DFT results

compound	system	theory	remark	relative Gibbs energy of the post-reaction complex (25 °C, separated reactants as zero) [kJ/mol]
Hf–O bond cleavage of the Hf(OH)$_{3}$–OY(OH)$_{2}$(H$_{2}$O) cluster (a doped/mixed HfO$_{2}$ model) by H$_{2}$O$_{2}$ in water, O–O bond retained	3 further explicit waters, etchant at 1 mol/L, a path on which the metal first binds the new group	ωB97M-V/C-PCM//B3LYP-D4	this method missed its lab check; includes the metal's uptake of water; the metal may hold too few waters; forms with a further bridge, which can be much lower, were left out	-144.4
wet-etch step in which aqueous OH⁻ breaks the In-N bond of the InN cluster model InCl$_{2}$(H$_{2}$O)-NH$_{2}$	3 further explicit waters, etchant at 1 mol/L, hydrolysis	ωB97M-V/SMD//B3LYP-D4	this method missed its lab check; includes the metal's uptake of water; the metal may hold too few waters	-21.3
wet-etch step in which aqueous OH⁻ breaks the W-O bond of the WO$_{3}$ cluster model WO$_{2}$(OH)-OWO$_{2}$OH	3 further explicit waters, etchant at 1 mol/L, hydrolysis	ωB97M-V/C-PCM//B3LYP-D4	this method missed its lab check; includes the metal's uptake of water; the metal may hold too few waters; forms with a further bridge, which can be much lower, were left out	-130.2
Si–N bond cleavage by H$_{3}$PO$_{4}$ together with H$_{3}$O⁺ in the silicon nitride cluster model Si(NH$_{2}$)(OH)$_{2}$-NHSiH$_{3}$ in aqueous solution	3 further explicit waters, etchant at 1 mol/L, its parts already together, associative path	r²SCAN-D4/SMD//B3LYP-D4	this method missed its lab check	-69.9